Na2LaBiS4 (space group P2/m) was studied in DFT-r2SCAN (remark: doubtful: two programs disagree under PBEsol), where its reciprocal of the direction-averaged inverse hole effective mass equals 0.585 m0.
Within MVS, Na2SrPbBr6 (space group R3) (remark: doubtful) is found to have a reciprocal of the direction-averaged inverse hole effective mass of 6.947 m0.
I3BrCl4 (space group Pm) was studied in r²SCAN+D3(BJ), where its reciprocal of the direction-averaged inverse hole effective mass equals 1.846 m0, its shear modulus (VRH average) equals 4.78 GPa, its VRH-averaged elastic modulus E equals 12.25 GPa, its maximum zone-centre phonon frequency ω_max of the modelled cell equals 328.1 1/cm, its mixing energy relative to ICl and BrCl in the Cm structure equals 15.06 meV per atom and its Poisson's ratio from the Hill-averaged bulk and shear moduli equals 0.282.
Tl3NbO4 (space group Imm2) was studied in DFT-PBEsol, where its reciprocal of the direction-averaged inverse hole effective mass equals 0.911 m0, its shear modulus (VRH average) equals 10.82 GPa, its VRH-averaged elastic modulus E equals 27.76 GPa, its Poisson's ratio from the Hill-averaged bulk and shear moduli equals 0.283 and its longitudinal wave speed c_L in a polycrystal equals 2.160 km s⁻¹.